{"compound": "thallium bromide TlBr2", "space_group": "I4_1/a", "method": "r2SCAN+rVV10", "crystallographic density D_x [g/cm³]": 5.73, "cohesive energy of the solid [eV/atom]": 2.48}
{"compound": "silver gold gallium fluoride Ag2AuGaF6", "space_group": "P2_1/c", "method": "r2SCAN+rVV10", "crystallographic density D_x [g/cm³]": 7.24, "energy relative to the most stable decomposition products [meV per atom]": 68, "cohesive energy of the solid [eV/atom]": 3.62}
{"compound": "La-Ru-Ga compound LaRu3Ga2", "space_group": "P6/mmm", "method": "r²SCAN", "crystallographic density D_x [g/cm³]": 9.11, "energy relative to the most stable decomposition products [meV per atom]": 59, "cohesive energy of the solid [eV/atom]": 5.12, "Fermi-level density of states [per eV per atom]": 0.70}
{"compound": "Li2MgI4", "space_group": "Fd-3m", "method": "GGA-PBE", "crystallographic density D_x [g/cm³]": 3.89, "energy relative to the most stable decomposition products [meV per atom]": 50, "cohesive energy of the solid [eV/atom]": 2.54}
{"compound": "potassium fluoride KF3", "space_group": "R-3m", "method": "r2SCAN+rVV10", "crystallographic density D_x [g/cm³]": 2.84, "energy relative to the most stable decomposition products [meV per atom]": 9, "cohesive energy of the solid [eV/atom]": 2.50}
{"compound": "barium strontium yttrium oxide Ba2SrY4O9", "space_group": "R3", "method": "r²SCAN", "crystallographic density D_x [g/cm³]": 5.33, "cohesive energy of the solid [eV/atom]": 6.46}
{"compound": "sodium nickel arsenide Na2NiAs2", "space_group": "Cmcm", "method": "r²SCAN", "crystallographic density D_x [g/cm³]": 4.05, "cohesive energy of the solid [eV/atom]": 2.98}
{"compound": "barium metasilicate", "space_group": "Pnma", "method": "r²SCAN", "crystallographic density D_x [g/cm³]": 4.41, "energy relative to the most stable decomposition products [meV per atom]": 21, "cohesive energy of the solid [eV/atom]": 6.27, "experiment": "BaSiO3 (P212121): density = 4.4 g/cm³"}